formula, case, functional, remark, Cu 2p3/2 core-electron binding energy (CEBE) from EF on a scale anchored to one measured line [eV], Cu 2p3/2 binding energy shift relative to the substrate peak [eV]
clean Cu(111), "surface Cu atom (bonded to 9 Cu, and to C of the adsorbate; 0.1 Å above the adsorbate-free surface's top heavy atom; one of 2 alike) beside intact adsorbed tricarbonyl(1,3-cyclohexadiene)ruthenium, areal coverage of 1.14 per square nanometer", RPBE ΔSCF on r2SCAN+rVV10 geometries, "its lab check passed, but had no case like this; at best metastable, as a reacted form is lower", 933.27, 0.46